Computed values

* vapor-phase ligand metathesis of HfHI3 with AlH3 giving HfH2I2 and AlH2I: r2SCAN-D4//ωB97X-D3(BJ) (remark: not checked against measurements) enthalpy of reaction at 298 K 48.0 kJ/mol
* wurtzite AlN (space group P6_3mc), boron–carbon defect pair (B_Al–C_N), charge +2, Cs symmetry, atom: the defect's B, with 2 N and 1 C as neighbours: DFT-r2SCAN largest eigenvalue of the on-site force-constant matrix (all other atoms held fixed) 38.2 eV/Å², second-largest eigenvalue of the single-atom Hessian (all other atoms frozen) 26.6 eV/Å², self-force constant along the softest principal axis with the rest of the lattice frozen 15.1 eV/Å²
* LaF3(0001), reaction La* + 3 F* + 2 CH3SH(g) → La vacancy + LaF(SCH3)2(g) + 2 HF(g) at a top La atom (originally bonded to 9 F), 1.33 nm² cell: rev-vdW-DF2//r2SCAN+rVV10 (remark: r2SCAN+rVV10 missed its lab check on which materials etch) overall energy of reaction per atom etched 7.25 eV
* diamond-cubic Ge, indium–vacancy defect pair (In_Ge–V_Ge), at the measured lattice, charge -2, spin 1/2, about C2h symmetry, nucleus: Ge with 3 Ge at 2.46 to 2.49 Å and 1 In at 2.83 Å, 3.74 Å from the atom with the most spin, mean of 2 alike: DFT-HSE06 (remark: probably depends on the cell's size; sensitive to the k-mesh; rough, as it's sensitive to the k-mesh; the isotropic part lacks core polarization) ⁷³Ge A-tensor principal component with the smallest absolute value 9.27 MHz, intermediate-magnitude principal value of the ⁷³Ge hyperfine tensor 9.34 MHz, germanium-73 hyperfine interaction along the principal axis of strongest coupling 9.77 MHz
* monoclinic HfO2 (space group P2_1/c), carbon–vacancy defect pair (C_O–V_O), at O sites with 4 Hf neighbors (average 2.20 Å) and 4 Hf neighbors (average 2.20 Å), spin moment 1 μB in the -1 charge state and 0 μB in the -2 charge state, with the -1 charge state in a metastable structure: DD-r2SCAN (remark: such values missed their lab check) spectral width of the emission at T = 0 K (e⁻ capture, initial q = -1) 0.46 eV
* SiC (space group P63mc), Si on C's site at the Si core of the basal 30° Shockley partial, 4H polytype, Burgers vector 1/3⟨1-100⟩, line along ⟨11-20⟩, glide plane (0001), core structure: glide set, with its core atoms paired along the line, one defect per 12.3 Å of line: DFT-r2SCAN nearest-neighbor distance of Si at the dislocation core, charge state 0 2.14 Å, Löwdin charge on Si at the dislocation core in charge state 0 -0.24 e, core-centre distance of the minimum-energy site, charge 0 2.8 Å, percentage excess in Voronoi volume, in the pristine core, at its preferred site in charge state 0 7.5 %
* wurtzite GaN (space group P6_3mc), zinc–vacancy defect pair (Zn_Ga–V_N), charge +1, spin 1/2, about Cs symmetry, nucleus: Ga with 4 N at 1.93 to 2.00 Å, 5.28 Å from the atom with the most spin, mean of 2 alike: DFT-HSE06 (remark: this charge is never the stable one; rough, as it's sensitive to the k-mesh; the isotropic part lacks core polarization) ⁶⁹Ga A-tensor eigenvalue of least magnitude 17.3 MHz, ⁶⁹Ga principal hyperfine coupling constant (second largest in magnitude) 17.5 MHz, gallium-69 hyperfine parameter along the principal axis of strongest coupling 22.3 MHz
* amorphous Ga-Zn oxide (Ga:Zn = 1:2), O atom (bonded to 2 Ga and 1 Zn at 1.83 to 2.00 Å) (the lower in coupling of 2 such), defect-free, quenched sample 4: LAK on r2SCAN geometries (remark: such values missed their lab check; a learned potential made the glass) ¹⁷O quadrupolar coupling constant C_Q 3.94 MHz
* Cu (space group Fm-3m), ordered alloy with Ni on 1 of 16 Cu sites, neutral Cu15Ni cell of symmetry Im-3m, in tension along [110], other stresses relaxed: DFT-PBEsol true axial stress σ_t under 1% tensile strain 1.59 GPa, true axial stress σ_t under 2.5% tensile strain 3.48 GPa, true axial stress σ_t under 5% tensile strain 5.38 GPa, true axial stress σ_t under 6.2% tensile strain 5.88 GPa, true axial stress σ_t under 7.5% tensile strain 6.03 GPa, true axial stress σ_t under 8.8% tensile strain 5.92 GPa
* hafnon (HfSiO4), substitutional iron on the hafnium site, charge -1, spin 5/2, about D2d symmetry, nucleus: O with 1 Si at 1.61 Å, 1 Hf at 2.06 Å and 1 Fe at 2.32 Å, 2.32 Å from the atom with the most spin, mean of 4 alike: DFT-HSE06 local p-channel spin population (PAW-sphere projection) 0.052 electrons
* MgO(100), initially bare, with O swapped for 2 F at 2.8 nm⁻², recoil ejection of MgF from the surface, kick along the outward normal to the group MgF as a whole with ligands that it shared with its neighbours, which has 3 Mg-F and 1 F-Mg bonds to the surface and whose Mg is outermost, 1.41 nm² cell at 0 K, one trajectory after a recoil of 15.66 eV: r2SCAN molecular dynamics outward normal displacement Δz of MgF at 6.51 fs 0.540 Å, outward normal displacement Δz of MgF at 13.23 fs 1.07 Å, outward normal displacement Δz of MgF at 20.01 fs 1.56 Å, outward normal displacement Δz of MgF at 26.69 fs 2.00 Å, outward normal displacement Δz of MgF at 35.38 fs 2.53 Å, outward normal displacement Δz of MgF at 44.93 fs 3.04 Å
* gas-phase dissociative electron attachment e⁻ + BMe2(dmae) → BMe2 + dmae⁻, dmae: 2-dimethylaminoethoxo: PBE0-D3(BJ)//ωB97X-D3(BJ) (remark: not checked against measurements) thermodynamic energy threshold E_thr at 0 K 4.03 eV